First-principles data

r2SCAN with HSE06 band edges gives a P dopant on an As site (P_As) in AlGa7As8 in F-43m, cubic (ordered alloy, 16e site, 1 Al + 3 Ga neighbours at a mean 2.45 Å, pure elements as reservoirs) (remark: not checked against measurements) an E_form (E_F at midgap) of -0.13 eV and a defect charge state q (E_F at midgap) of 0.00 e.
ωB97X-D3(BJ) predicts that the transition state for gas-phase oxidative addition of CH3OH to RhH(CO)3 to give RhH2(CH3O)(CO)3 (singlet-state reaction) has an abs(ν_imag) of 1228 cm^-1 and a Hirshfeld charge of the first reactant fragment of 0.21 e.